Computed values

When amorphous In62Hf30Sn8 oxide is calculated with r2SCAN+rVV10 (remark: a learned potential made the glass), the k_min(300 K) in the Cahill-Pohl model is 0.89 W/m·K, the high-temperature limit of the Cahill-Pohl minimum thermal conductivity is 0.99 W/m·K, the longitudinal sound velocity is 4.93 km/s and the shear sound velocity is 2.48 km/s.
When amorphous As25Ge24Te51 is calculated with r2SCAN+rVV10 (remark: a learned potential made the glass; its conductivities tend to be high), the k_min(300 K) in the Cahill-Pohl model is 0.27 W/m·K, the high-temperature limit of the Cahill-Pohl minimum thermal conductivity is 0.28 W/m·K, the longitudinal sound velocity is 2.38 km/s and the shear sound velocity is 1.32 km/s.
We ran r2SCAN+rVV10 on amorphous Sb0.22Te0.65Se0.13 (remark: a learned potential made the glass; its conductivities tend to be high) and found that its k_min(300 K) in the Cahill-Pohl model is 0.23 W/m·K, its high-temperature limit of the Cahill-Pohl minimum thermal conductivity is 0.23 W/m·K, its longitudinal sound velocity is 2.21 km/s and its shear sound velocity is 1.14 km/s.
We ran r2SCAN+rVV10 on amorphous Te0.6Si0.4 (remark: a learned potential made the glass; its conductivities tend to be high) and found that its k_min(300 K) in the Cahill-Pohl model is 0.28 W/m·K, its high-temperature limit of the Cahill-Pohl minimum thermal conductivity is 0.28 W/m·K, its longitudinal sound velocity is 2.52 km/s and its shear sound velocity is 1.40 km/s.
We ran r2SCAN+rVV10 on amorphous Si87Zr13 oxynitride with 57% N (remark: a learned potential made the glass) and found that its k_min(300 K) in the Cahill-Pohl model is 1.4 W/m·K, its high-temperature limit of the Cahill-Pohl minimum thermal conductivity is 1.8 W/m·K, its longitudinal sound velocity is 7.91 km/s and its shear sound velocity is 4.56 km/s.
We ran r2SCAN+rVV10 on amorphous As0.33Se0.43S0.24 (remark: a learned potential made the glass; its conductivities tend to be high) and found that its k_min(300 K) in the Cahill-Pohl model is 0.26 W/m·K, its high-temperature limit of the Cahill-Pohl minimum thermal conductivity is 0.27 W/m·K, its longitudinal sound velocity is 2.18 km/s and its shear sound velocity is 1.13 km/s.
When amorphous As0.31Sb0.26Se0.18S0.25 is calculated with r2SCAN+rVV10 (remark: a learned potential made the glass; its conductivities tend to be high), the k_min(300 K) in the Cahill-Pohl model is 0.31 W/m·K, the high-temperature limit of the Cahill-Pohl minimum thermal conductivity is 0.32 W/m·K, the longitudinal sound velocity is 2.51 km/s and the shear sound velocity is 1.38 km/s.
When amorphous Si–H (71 at.% Si and 29 at.% H, ρ = 2.056 g/cm³) is calculated with r2SCAN+rVV10 (remark: a learned potential made the glass), the k_min(300 K) in the Cahill-Pohl model is 1.1 W/m·K, the high-temperature limit of the Cahill-Pohl minimum thermal conductivity is 1.3 W/m·K, the longitudinal sound velocity is 6.78 km/s and the shear sound velocity is 3.85 km/s.